With DFT-r2SCAN, we obtain for a (010)-oriented Ga16Sn7OsO32 surface [No. 8] an ionization energy of 3.54 eV.